Formula; Symmetry; Case; Theory; Lattice thermal conductivity κL in the a direction [W/(m K)]; κph ∥ b [W/(m K)]; Lattice thermal conductivity along the c axis [W/(m K)]
defect chalcopyrite mercury gallium telluride; I-4, tetragonal; temp. 300 K; r2SCAN+rVV10; 1.9; 1.9; 1.9